DFT results

compound	space group	case	method	remark	result
uncovered Cu(111) substrate	-	one impact of a neutral 50 eV Ar atom, incident along the normal, on a line that passes 0.71 Å from Cu at the top and 1.90 Å from Cu at the top, slab at 0 K, depths below the host's highest atom, negative above it	r²SCAN molecular dynamics	one trajectory, not a mean	rise in potential energy 0.6 fs into the simulation -0.03 eV; rise in potential energy 4.6 fs into the simulation -0.02 eV; rise in potential energy 8.7 fs into the simulation 0.14 eV; rise in potential energy 12.8 fs into the simulation 1.03 eV; rise in potential energy 17.7 fs into the simulation 9.39 eV; rise in potential energy 20.7 fs into the simulation 23.87 eV
polar orthorhombic (Pca21) HfO2 with Ga on 18.8% of the cation sites and compensating vacancies on 4.69% of the O sites	-	stress-free, one quasi-random Hf26Ga6O61 cell, uniform polarization reversal with oxygen crossing the cation planes, through Pbcm	LDA	not checked against measurements	polarization reversal barrier 155.8 meV per formula unit; energy offset of the reversed-polarization state from the starting state, without dopant migration 8.7 meV per formula unit; c-axis spontaneous polarization, half the polarization change on switching 82.7 μC cm⁻²
unpassivated IrO2(110) surface	-	etch step *Ir + *OH + HCl(g) → *Ir-Cl + H2O(g) (HCl turning OH into H2O; once the site has reacted with 1 HCl), 1.20 nm² cell	rev-vdW-DF2//r²SCAN+rVV10	not checked against measurements; a better way to the gas may need less; its electronic state is in doubt; no saddle was found	overall barrier including desorption (largest rise from any state to a later one) 2.28 eV
gaseous Sn(NMe2)4	-	name: tetrakis(dimethylamido)tin (TDMASn)	ωB97M-V without VV10//ωB97X-D3(BJ)	-	μ 0.00 D
B2* → 2 B* on Ni/Si-terminated NiSi(111)	-	-	harmonic transition-state theory on RPBE//rev-vdW-DF2	the saddle has no imaginary mode on a rigid slab; the barrier may be too low, as DFT didn't follow the whole path	base-10 logarithm of the forward reaction rate constant in s⁻¹ at 200 °C 7.9; base-10 logarithm of the forward reaction rate constant in s⁻¹ at 300 °C 8.7; base-10 logarithm of the forward reaction rate constant in s⁻¹ at 400 °C 9.3; log₁₀(k_−1/s⁻¹), reverse step, per site with θ = 1 for each reacting adsorbate, T = 300 °C 2.6
gaseous PhEt	-	name: ethylbenzene	binary-encounter-Bethe (BEB) theory on Hartree-Fock orbitals with an ωB97M-V threshold	-	total electron ionization (EI) cross-section maximum 17.9 Å²
rhodium silicide (RhSi)	Pnma	(111) top surface, current along [1-10], single crystal with fully diffuse surfaces	r²SCAN + a Boltzmann size-effect model	not checked against measurements; its bulk resistivity comes from a calculation that missed its lab check	295 K resistivity of a square nanowire, 5 nm × 5 nm cross-section 447 uOhm cm; 295 K resistivity of a square nanowire, 10 nm × 10 nm cross-section 315 uOhm cm; 295 K resistivity of a square nanowire, 20 nm × 20 nm cross-section 250 uOhm cm
the reaction Mo((CH3)3CN)2(N(CH3)2)2* + O* → Mo(CH3C(CH2)(CH3)N)((CH3)3CN)(N(CH3)2)2* + OH* on Mo(110)	-	-	RPBE//rev-vdW-DF2	this method puts whole depositions too far uphill	reaction energy for separately adsorbed reactants and products 1.07 eV
OH-covered a-InGaZnO4 with 6.9 OH nm⁻²	-	reaction O-Sn(OMe)3* + H2O → O-Sn(OH)(OMe)2* + MeOH (co-reactant's ligand exchange; following O-H* + Sn(OMe)4 → O-Sn(OMe)3* + MeOH; the grafted Sn is bonded to one O and one OH of the surface), 1.16 nm² cell	ωB97M-V//r²SCAN+rVV10	not checked against measurements; one patch of a glass that a learned potential made	E_ads before reaction (negative = bound) -1.02 eV; E_rxn (separated products vs. separated reactants) 0.25 eV; energy change from the separated reactants to the separated products, at the energetically preferred site found 0.00 eV; E_rxn with the gaseous product still adsorbed, relative to the separated reactants -0.65 eV; energy of desorption of the gaseous product 0.90 eV
zinc-blende Si0.5Ge0.5	-	V_Ge, an ordered alloy, charge -1, spin 1/2, about Cs symmetry, nucleus: Ge with 4 Si at 2.40 to 2.46 Å, 2.46 Å from the atom with the most spin	HSE06	a lower, rearranged state exists; the state is in doubt; the ground state is unsure; the isotropic part lacks core polarization	⁷³Ge Fermi contact hyperfine interaction -20.3 MHz; ⁷³Ge anisotropic hf coupling A_aniso (A∥ = A_iso + 2A_aniso) -2.78 MHz
amorphous In-Ga-Zn-O (In:Ga:Zn = 5:1:3)	-	O atom (bonded to 2 In and 2 Zn; 3.07 Å from the defect) at an O vacancy holding one H (charge +1; as H on metal; the missing O was bonded to 3 In and 1 Zn; nearest metals Zn at 1.6 Å, In at 2.1 Å, In at 2.6 Å, Zn at 3.0 Å and In at 3.0 Å)	r2SCAN	such values missed their lab check; a learned potential made the glass	¹⁷O quadrupole coupling constant (C_Q) -2.57 MHz; EFG tensor asymmetry 0.42
reaction 3 Rh(CH2CHCH2)(CO)2(g) + 2 Si2H6(g) → Rh3Si4(s) + 3 CH3CHCH2(g) + 6 CO(g) + 9/2 H2(g)	-	-	CCSD(T) with measured sublimation enthalpies and rev-vdW-DF2's formation energy of the solid	-	ΔH(298 K) of reaction -6.50 eV